First-principles data

CoAuS₂ [R3̄m, #166] was studied in DFT (r2SCAN), where its electric field gradient (EFG) V_zz at gold nuclei equals -45.6 ×10²¹ V/m² and its Au-site field-gradient asymmetry parameter equals 0.00.